## CGeSi4 (Imm2)
r2SCAN meta-GGA results
calculated band-gap energy: 0.0 eV

## monoclinic Cu2CoCrO4 (No. 12), +2.4% biaxial strain in (001), no Poisson relaxation
HISS results
calculated band-gap energy: 3.2 eV

## wurtzite CdSe, -1.5% axial strain in the [11-20] direction
DFT-LDA results
calculated band-gap energy: 0.4 eV
experiment: unstrained CdSe (hexagonal, P63mc): band gap 1.74 eV

## monoclinic Hf3Ti6CN2 (No. 12)
SCAN+rVV10 results
calculated band-gap energy: 0.0 eV

## orthorhombic FrNa4Br5 (No. 71)
DFT (PBEsol) results
calculated band-gap energy: 3.5 eV

## tetragonal YAg2Zn2 (No. 139), biaxially strained by +1.2% in the (110) plane
HSE06 hybrid DFT results
calculated band-gap energy: 0.0 eV

## tetragonal Ba2HFI2 (No. 115), +1.6% axial strain in the [110] direction
DD-r²SCANH results
calculated band-gap energy: 5.7 eV

## CsKMgSe2 (I-4m2)
HSE12 results
calculated band-gap energy: 2.7 eV

## tetragonal CdCuOS (No. 129), biaxially strained by -0.75% in the (100) plane
r2SCAN meta-GGA results
calculated band-gap energy: 0.0 eV

## orthorhombic Sn4PbS2Se3 (No. 44), 3 GPa
revTPSS results
calculated band-gap energy: 0.0 eV

## hexagonal close-packed Pb, starting from the C2/m structure
DFT-LDA results
calculated band-gap energy: 0.0 eV
experiment: Pb (phase not stated): band gap 0 eV (a metal, no gap)

## orthorhombic Ta5Ru3 (No. 65)
SCAN+rVV10 results
calculated band-gap energy: 0.0 eV

## Hf3GeC (Cmcm)
HSE06 hybrid DFT results
calculated band-gap energy: 0.0 eV

## hexagonal LaAg2Al3 (No. 191), cell parameters taken from LaPd2Al3
r²SCAN+rVV10 results
calculated band-gap energy: 0.0 eV

## orthorhombic Zr2Ru3PdSi3 (No. 38)
WC results
calculated band-gap energy: 0.0 eV

## tetragonal ordered AlP0.5As0.5 (No. 115), 2 GPa
PBE0-1/3 results
calculated band-gap energy: 3.0 eV